DFT results

GAM run on Rh3Co7 (space group Amm2), (110) surface, 7.8 Å film (remark: doubtful: it includes the strain energy of another functional's geometry) finished: surface energy per unit area = 2.32 J m-2
PBEsol run on HfNb2Mo (space group P4/mmm), (110) surface, 9.1 Å film finished: surface energy per unit area = 2.23 J m-2
BEEF-vdW run on SrMgAgSn2 (100) (space group I-4m2), 9.2 Å film (remark: doubtful: it includes the strain energy of another functional's geometry) finished: surface energy per unit area = 0.75 J m-2
r²SCAN+SOC run on ScTi2Ga4 (space group I4/mmm), (101) surface, 4.2 Å film (remark: doubtful: it includes the strain energy of another functional's geometry) finished: surface energy per unit area = 1.54 J m-2
LDA run on Ag2HgGeSe2Te2 (110) (space group Fmm2), 9.2 Å film (remark: doubtful: it includes the strain energy of another functional's geometry) finished: surface energy per unit area = 0.47 J m-2
mBEEF run on CaRhSb2 (11-20) (space group R3m), 4.3 Å film (remark: doubtful: it includes the strain energy of another functional's geometry) finished: surface energy per unit area = 0.80 J m-2
r²SCAN+SOC run on Ba2MgAu (110) (space group P4/mmm), 11.4 Å film finished: surface energy per unit area = 0.42 J m-2
LDA run on PdIn4 (space group P4/nbm), (101) surface, 6.4 Å film (remark: doubtful: it includes the strain energy of another functional's geometry) finished: surface energy per unit area = 0.79 J m-2
PET-OMat-S (machine-learned potential) run on CoNi3Cu2 (100) (space group Pmn21), 6.2 Å film finished: surface energy per unit area = 2.16 J m-2
PET-OMat-S (machine-learned potential) run on LaFeSi3 (space group I4mm), (100) surface, 4.1 Å film finished: surface energy per unit area = 1.24 J m-2
r2SCAN run on SrPd4Si4 (101) (space group I4/m), 8.0 Å film finished: surface energy per unit area = 1.25 J m-2
r2SCAN run on Ti2Mo3 (100) (space group C2/m), 19.0 Å film finished: surface energy per unit area = 2.42 J m-2
r2SCAN run on YScIr (space group Pnma), (010) surface, 12.7 Å film finished: surface energy per unit area = 1.28 J m-2
HSEsol run on BaIr8P4 (110) (space group I4/m), 22.0 Å film (remark: doubtful: it includes the strain energy of another functional's geometry) finished: surface energy per unit area = 2.20 J m-2
rVV10 run on Ag2Cu4Al (11-20) (space group R3m), 6.8 Å film (remark: doubtful: it includes the strain energy of another functional's geometry) finished: surface energy per unit area = 1.17 J m-2
SevenNet-0 (machine-learned potential) run on Fe4CoAl2 (0001) (space group R-3m), 17.3 Å film finished: surface energy per unit area = 2.67 J m-2